Calculations on FeV5Te12 (P21/m) with r²SCAN+rVV10 yield a nearest neighbours (Fe–Te) of 2.63 Å and a nearest neighbours (V–Te) of 2.65 Å. With r²SCAN+rVV10, we obtain for C10H14Cu2I2N4Se2 (P2_1/c) an elastic constant (C46) of -1.4 GPa.